r2SCAN run on a regular Si-Si bond near the interface of SiO2 on Si(001) under 1.5% biaxial tension, 1.5 Å into the Si from interface 1, at a site bonded to 1 O + 3 Si (remark: one site in one model; shallow levels aren't counted) finished: stable charge state throughout the Si band gap = 0.00 e